DFT results

According to r2SCAN+rVV10 shifted to the HSE06 gap, orthorhombic GeO (space group #31) has a computed absorption onset energy minus bandgap of 0.93 eV, a direct absorption edge (α = 10 μm⁻¹) of 3.32 eV, an α_dir(589 nm) of 0.00 per μm and an ideal solar conversion efficiency of a 0.5 micron thick PV cell without phonon-assisted absorption of 6.6 %.

According to r2SCAN, trigonal TlGdW2O8 (space group #164) has a minimum W–O interatomic distance of 1.74 Å, a minimum Gd–O interatomic distance of 2.28 Å and a minimum Tl–O interatomic distance of 2.98 Å.